At the LDA level, a (110)-oriented surface of Ta5Rh4Pt (space group P4/mmm) (film 8.0 angstroms in thickness) (remark: doubtful: it includes the strain energy of another functional's geometry) shows an E_surf of 3.30 J/m^2. At the r2SCAN level, the (010) surface of Zr2Ru3PdSi3 (space group Amm2) (16.3 Å film) shows an E_surf of 2.38 J/m^2. At the WC level, a (110)-oriented surface of Cs2MnCl6 (space group Fm-3m) (film 7.2 angstroms in thickness) (remark: doubtful: it includes the strain energy of another functional's geometry) shows an E_surf of 0.13 J/m^2. At the LDA level, a (101)-oriented surface of Ca4SnP (space group P4/mmm) (film 4.1 angstroms in thickness) (remark: doubtful: it includes the strain energy of another functional's geometry) shows an E_surf of 0.61 J/m^2. According to EAM (force field), a (001)-oriented surface of MgZr (space group P4/nmm) (film 9.5 angstroms in thickness) has an E_surf of 0.50 J/m^2. According to HSE06, a (110)-oriented surface of La2IrPd (space group Fm-3m) (film 10.1 angstroms in thickness) (remark: doubtful: it includes the strain energy of another functional's geometry) has an E_surf of 0.75 J/m^2. At the r2SCAN level, a (110)-oriented surface of Rb3CoH6 (space group Fm-3m) (film 8.9 angstroms in thickness) shows an E_surf of 0.44 J/m^2. At the r2SCAN level, a (110)-oriented surface of Fe2CoNi (space group Pmmm) (film 8.1 angstroms in thickness) (remark: doubtful: it includes the strain energy of another functional's geometry) shows an E_surf of 2.31 J/m^2.